First-principles data

- BaZnIn2Ge (Imm2): r²SCAN volume 26.1 Å³/atom
- YCu7O12 (Im-3): r²SCAN mean Bader charge (Y) 2.28 e, mean Bader charge (Cu) 1.40 e, mean Bader charge (O) -1.01 e
- orthorhombic Rh2In (#62): r²SCAN permittivity at 633 nm (ε1) -12, permittivity at 633 nm (ε2) 22
- CrAs2 (C2/m): r²SCAN states at the Fermi level 0.34 per eV per atom